1. clean cubic TaN(100) in a distorted geometry, surface Ta atom (bonded to 5 N, and to Cl of the adsorbate; 0.7 Å below the adsorbate-free surface's top heavy atom; one of 2 alike) beside intact adsorbed TaCl5, surface concentration Γ = 0.65 nm⁻²: RPBE ΔSCF on r2SCAN+rVV10 geometries (remark: its lab check passed, but had no case like this; the thin slab distorts; the surface is metastable, as it has a lower form; the slab is probably too thin, so it may be 0.4 eV off) XPS chemical shift of Ta 4f7/2 from the substrate component 0.03 eV